gaseous Sb(SH) (name: (sulfanyl)antimony) was studied in ωB97M-V//ωB97X-D3(BJ), where its ΔE for cation relaxation from the neutral equilibrium structure equals -0.08 eV and its ΔE_relax (anion, neutral geometry → anion geometry) equals -0.06 eV. Within optB88-vdW//rev-vdW-DF2, MoI* → Mo* + I* on Si-precovered Mo(110) (14.3 Si/nm²) (periodic surface cell of 1.12 square nanometres) (remark: this method puts whole depositions too far uphill; the surface itself rearranges; an adsorbed state may be short-lived) is found to have a ΔE_rxn (species adsorbed separately) of 0.28 eV. the AbA/CaC/AcA polytype of 3-layer MoSe2 (stacking listed bottom to top, anions in uppercase) was studied in optB86b-vdW (remark: not checked against measurements), where its Δz between the facing atomic planes of layers 1 and 2 (bottom layer = 1) equals 3.170 Å and its Δz between the facing atomic planes of layers 2 and 3 (bottom layer = 1) equals 3.175 Å. Within r2SCAN+rVV10, the band of the rock of CH3 bonded to Si (mixed with the motion of the slab's own bonds; 16 modes per cell) on α-cristobalite SiO2(101) with 4.9 Si-CH3 per nm² (1.6 nm² cell) (remark: such values missed their lab check in r2SCAN+rVV10; less sure, as it couples to atoms that were held) is found to have an intensity-weighted mean harmonic frequency of 801 1/cm and a harmonic frequency with H replaced by D of 708 1/cm. Within rev-vdW-DF2, the CH3C(CH2)OH/Cu(111) adsorption system (remark: this method missed its lab check) is found to have an adsorption energy E_ads (negative = bound) of -0.61 eV and an E_f [CH4(g)/H2O(g)/H2(g) reference] of 2.73 eV. N2O on Si(110) terminated by one H atom per surface Si atom (coverage 0.80 per nm², reacted: split into N2 (unbound) and O (on Si), 1 N-O bond opened) was studied in r2SCAN+rVV10 (remark: not checked against measurements; other products may be lower), where its reaction energy for chemisorption from the gas, with reaction at the surface (negative = exothermic) equals -3.97 eV. Within r2SCAN with HSE06 band edges, copper at an interstitial site in monoclinic ZrO2 (dopant-favourable growth limit, μ_Cu − μ_Cu(elemental) = 0 eV) (remark: a lower state may be missing; not checked against measurements) is found to have a formation energy (charge +3, Fermi level at VBM) of -3.99 eV, a formation energy (charge +2, Fermi level at VBM) of -2.88 eV, a formation energy (charge +1, Fermi level at VBM) of -0.51 eV, a formation energy (charge 0, Fermi level at VBM) of 4.11 eV, a formation energy (charge -1, Fermi level at VBM) of 8.50 eV and a formation energy with the Fermi level at midgap of 2.09 eV. Boron at an interstitial site in AlAs was studied in DFT (r2SCAN) (remark: the spin is unsure; a lower state may be missing), where its no. of unpaired electrons for defect charge +1 equals 0.0, its no. of unpaired electrons for defect charge 0 equals 1, its no. of unpaired electrons for defect charge -1 equals 0.0 and its on-site magnetic moment of B in the 0 charge state, integrated over the PAW sphere equals 0.27 μ_B. I atom elimination from SiFBrI upon gas-phase electron capture to leave the SiFBr⁻ anion was studied in ωB97M-V//ωB97X-D3(BJ) (remark: not checked against measurements), where its 0 K thermochemical threshold energy equals 0.27 eV. Hf-doped SnO2 (P42/mnm, 3.12% of Sn sites substituted, 8.6×10²⁰ cm⁻³) (regularly spaced neutral dopants, constrained to the pristine r2SCAN cell, no SO coupling) was studied in LAK on r2SCAN geometries (remark: not checked against measurements), where its theoretical energy gap of the pure host crystal equals 2.192 eV and its theoretical doped-supercell band gap (filled to empty bands, sampled k-points) equals 2.303 eV. Within HISS, a pair made of nitrogen at an interstitial site and hydrogen at an interstitial site in monoclinic HfO2 [P2_1/c] (overall spin moment 0 μB when the defect charge is +2, 1 μB when it is +1, metastable arrangement when it is +1) (remark: one charge is never the lowest (negative U); this method missed its lab check) is found to have an ε(+1/+2) − E_v of 5.76 eV and an E_c − ε(+1/+2) of 0.82 eV. Within RPBE-D3(0) on rev-vdW-DF2 geometries, one H2 molecule on free-standing pristine monolayer 1H-TaS2 (remark: r2SCAN+rVV10 missed its lab check on the few such cases measured; one such state, which may not be the lowest) is found to have an energy relative to the free gas (dissociated and chemisorbed) of -0.87 eV. An O atom (bonded to 2 In and 2 Zn; 2.76 Å from the defect) at interstitial H (charge -1; as H on metal; nearest metals Zn at 1.6 Å, In at 2.0 Å, Zn at 2.3 Å, Zn at 2.8 Å and In at 3.3 Å) in amorphous oxide of In and Zn in the atomic ratio 1:2 was studied in LAK on r2SCAN geometries (remark: such values missed their lab check; a learned potential made the glass; usually not the lowest form at this charge), where its ¹⁷O quadrupole coupling constant (C_Q) equals 1.93 MHz. The reaction HfCp(NMe2)3 → C11H22HfN3* + H* (by C-H scission; HfCp(NMe2)3 = (cyclopentadienyl)tris(dimethylamido)hafnium) on bare ruthenium(0001) (1.01 nm² periodic slab model) was studied in r2SCAN+rVV10 (remark: crowded by its periodic images), where its transition-state Bader charge of the reacting Ru atom equals 0.03 e, its transition-state Bader charge of the reacting C atom equals 0.21 e and its transition-state Bader charge of the reacting H atom equals -0.03 e. boron interstitial at the coincident-site interface joining RuAl(110) to the Ta-terminated WC-type TaN(0001) face (solute coverage 1 atom per 1.51 nm², 6:10 coincidence cell, 24.7° rotation, TaN strained 1.6% and -0.5%) was studied in DFT (r2SCAN) (remark: not checked against measurements; an idealized interface, with no sites tried inside the TaN), where its segregation energy of the most favorable segregation site, with respect to an interstitial site in bulk RuAl (negative for binding) equals -0.79 eV. NH on hydroxylated anatase TiO2(001) with 4.7 terminal OH per nm² (associative (non-dissociative) adsorption at 0.78 nm⁻²) was studied in r2SCAN+rVV10 (remark: the real surface's reconstruction is left out; at best metastable, as a reacted form is lower in r2SCAN+rVV10), where its total Bader charge summed over the adsorbate atoms, net of nuclear charge equals -0.24 e, its vacuum-level change caused by the adsorbate equals -0.15 eV and its adsorbate spin magnetic moment from Hirshfeld partitioning (absolute value) equals 0.00 μ_B. Within PBE0-D3(BJ)//ωB97X-D3(BJ), the reactant complex of the gas-phase reaction MoOCl4 + SiH3OH → MoO(OSiH3)Cl3 + HCl (singlet; second reactant: a molecular model of a lone silanol, in its smallest model; surface modeled: silica) (remark: not checked against measurements) is found to have a 298 K enthalpy referenced to the isolated reactants of -51.7 kJ mol⁻¹. Scandium-site chromium in C-type Sc2O3 (at the 8a Wyckoff position with 6 O nearest neighbours, average distance 2.12 Å) was studied in DD-RSH-CAM (remark: less sure for a partly filled d or f shell; the host's gap may be too wide; this method missed its lab check), where its ε(+1/+3) − E_v equals 0.60 eV, its E_c − ε(+1/+3) equals 6.68 eV, its ε(0/+1) − E_v equals 1.48 eV, its donor ionization energy (0/+1) equals 5.80 eV, its acceptor ionization energy (−1/0) equals 5.41 eV and its E_c − ε(−1/0) equals 1.87 eV. Within one-shot HSE06 on r2SCAN+rVV10 orbitals and geometries, an isolated slab with 8 metal-atom layers built from bulk P21/c Hf0.5Zr0.5O2 in the (-101) orientation (alternating Hf and Zr planes, 1 × (2 N substituted for 3 O) per 35 Å² cell on each surface) (remark: this method missed its lab check; the k-mesh can miss a band edge) is found to have a mean bulk-based ionization potential (IP) of the top and bottom surfaces of 7.71 eV. a near-interface O vacancy with 2 incorporated H atoms in an amorphous Al2O3/bixbyite In2O3(001) stack (0.1 Å deep in a-Al2O3, measured from interface 1) was studied in DFT (r2SCAN) (remark: one site in one model; one charge is only metastable; the passivant doesn't stay bonded at the defect; the defect moves or rebonds away from this site; includes a wider rearrangement of the stack; an unsure charge correction; its depth differs with its charge; the same calculation in HSE06 missed its lab check), where its ε(+4/+2) relative to the valence band maximum of bixbyite In2O3 equals 2.19 eV. Within scalar-relativistic LDA, an isolated neutral Ti–Ir atom pair (lowest-energy state found, classical scattering from the repulsive branch, as a function of c.m. collision energy) (remark: not checked against measurements) is found to have a σ_MT(E = 100 eV) of 3.89 Å², a σ_MT(E = 300 eV) of 2.61 Å², a σ_MT(E = 1000 eV) of 1.52 Å² and a σ_MT(E = 3000 eV) of 0.822 Å². Within r2SCAN+rVV10, rutile TiO2 with 1 Ti replaced by Y and 1 interstitial lithium in a supercell of 8 formula units (most stable configuration found, cell and ions fully relaxed, P1 symmetry, ideal rutile axes (a ≤ b)) (remark: this method missed its lab check; the cell is polar, so this may be a frozen ferroelectric's response; undoped rutile TiO2 comes out much too soft) is found to have a soft-mode frequency (E ∥ a) of 200 1/cm, a soft-mode frequency ω_s in the b direction of 200 1/cm, an ω_soft (E ∥ c) of 114 1/cm, a proportion of the ionic dielectric response along a arising from the soft phonon of 0.34, a soft-mode fraction of the ionic dielectric tensor component ε_ion,bb of 0.37 and a ratio of the soft-mode dielectric strength to the ionic permittivity along c of 0.19. Ni on Al's site in TiAl3 [I4/mmm] (the lowest of the inequivalent sites) was studied in PBEsol on r2SCAN geometries (remark: not checked against measurements), where its defect formation energy of dissolved Ni, chemical potentials fixed by bulk Ni and bulk Al equals 0.47 eV. Interstitial hydrogen (H_i) diffusion in Ni2Si [Pnma] (H adjacent to 2 Ni and 2 Si at the highest saddle for diffusion parallel to the (100) plane) was studied in DFT (r2SCAN), where its lower H vibrational frequency ħω normal to the jump path in a rigid host lattice equals 121 meV and its higher vibrational energy ħω of H perpendicular to the migration path (host atoms fixed) equals 203 meV.